Calculated properties

formula  symmetry  theory  result
CsBO2  R-3c  r2SCAN meta-GGA  conduction-band density-of-states effective mass 0.54 m0; electron effective density of states (Nc) at 300 K 9.9e+18 cm^-3; energy distance from the lowest conduction band to the next 1.51 eV; hole mass 13 m0; effective hole mass for density of states calculations 13 m0; 300 K effective density of valence-band states N$_{V}$ 1.1e+21 cm^-3
monoclinic C$_{21}$H$_{17}$NO  P2$_{1}$, No. 4  r²SCAN+rVV10  conduction-band density-of-states effective mass 7.7 m0; electron effective density of states (Nc) at 300 K 5.3e+20 cm^-3; energy distance from the lowest conduction band to the next 0.00 eV; hole mass 5.2 m0; effective hole mass for density of states calculations 3.5 m0; 300 K effective density of valence-band states N$_{V}$ 1.7e+20 cm^-3
monoclinic SrCa(O$_{2}$)$_{2}$  C2/m, No. 12  r2SCAN meta-GGA  conduction-band density-of-states effective mass 2.8 m0; electron effective density of states (Nc) at 300 K 1.2e+20 cm^-3; energy distance from the lowest conduction band to the next 2.07 eV; hole mass 2.4 m0; effective hole mass for density of states calculations 5.8 m0; 300 K effective density of valence-band states N$_{V}$ 3.5e+20 cm^-3
triclinic La$_{2}$ZnCrO$_{6}$  P$\bar{1}$, No. 2  r²SCAN+U  conduction-band density-of-states effective mass 5.0 m0; electron effective density of states (Nc) at 300 K 2.8e+20 cm^-3; E(next same-spin CB) − E(lowest CB) 1.42 eV; hole mass 5.9 m0; effective hole mass for density of states calculations 12 m0; 300 K effective density of valence-band states N$_{V}$ 1e+21 cm^-3
trigonal Cs$_{3}$TlAu$_{6}$S$_{5}$  P31m, No. 157  r²SCAN+rVV10  conduction-band density-of-states effective mass 1.4 m0; electron effective density of states (Nc) at 300 K 4.1e+19 cm^-3; energy distance from the lowest conduction band to the next 0.35 eV; hole mass 11 m0; effective hole mass for density of states calculations 11 m0; 300 K effective density of valence-band states N$_{V}$ 9.3e+20 cm^-3
monoclinic CoCl$_{2}$·2H$_{2}$O  C2/m, No. 12  r²SCAN+U+rVV10  conduction-band density-of-states effective mass 29 m0; electron effective density of states (Nc) at 300 K 4e+21 cm^-3; E(next same-spin CB) − E(lowest CB) 0.51 eV; hole mass 1.6 m0; effective hole mass for density of states calculations 5.9 m0; 300 K effective density of valence-band states N$_{V}$ 3.6e+20 cm^-3
tetragonal K$_{2}$BaPa$_{2}$O$_{7}$  I4/mmm, No. 139  r2SCAN meta-GGA  conduction-band density-of-states effective mass 12 m0; electron effective density of states (Nc) at 300 K 1.1e+21 cm^-3; energy distance from the lowest conduction band to the next 0.00 eV; hole mass 4.6 m0; effective hole mass for density of states calculations 4.1 m0; 300 K effective density of valence-band states N$_{V}$ 2.1e+20 cm^-3
tetragonal K$_{3}$AuBr$_{2}$  I4/mmm, No. 139  r²SCAN+rVV10  conduction-band density-of-states effective mass 2.4 m0; electron effective density of states (Nc) at 300 K 9.4e+19 cm^-3; energy distance from the lowest conduction band to the next 1.11 eV; hole mass 4.7 m0; effective hole mass for density of states calculations 10 m0; 300 K effective density of valence-band states N$_{V}$ 8.4e+20 cm^-3
monoclinic LiN$_{2}$HO$_{6}$  C2/c, No. 15  r2SCAN meta-GGA  conduction-band density-of-states effective mass 6.8 m0; electron effective density of states (Nc) at 300 K 4.5e+20 cm^-3; energy distance from the lowest conduction band to the next 0.14 eV; hole mass 5.9 m0; effective hole mass for density of states calculations 7.0 m0; 300 K effective density of valence-band states N$_{V}$ 4.6e+20 cm^-3
CsGdMgS3  Cmcm  r²SCAN+rVV10  conduction-band density-of-states effective mass 12 m0; electron effective density of states (Nc) at 300 K 9.8e+20 cm^-3; E(next same-spin CB) − E(lowest CB) 0.00 eV; hole mass 3.6 m0; effective hole mass for density of states calculations 7.4 m0; 300 K effective density of valence-band states N$_{V}$ 5.1e+20 cm^-3
monoclinic Ca$_{2}$BiTaO$_{6}$  P2$_{1}$/m, No. 11  r2SCAN meta-GGA  conduction-band density-of-states effective mass 0.83 m0; electron effective density of states (Nc) at 300 K 1.9e+19 cm^-3; energy distance from the lowest conduction band to the next 0.10 eV; hole mass 0.62 m0; effective hole mass for density of states calculations 0.67 m0; 300 K effective density of valence-band states N$_{V}$ 1.4e+19 cm^-3
monoclinic Na$_{2}$Li$_{2}$ZrSe$_{4}$  C2/m, No. 12  r2SCAN meta-GGA  conduction-band density-of-states effective mass 1.3 m0; electron effective density of states (Nc) at 300 K 3.8e+19 cm^-3; energy distance from the lowest conduction band to the next 1.16 eV; hole mass 0.71 m0; effective hole mass for density of states calculations 2.1 m0; 300 K effective density of valence-band states N$_{V}$ 7.6e+19 cm^-3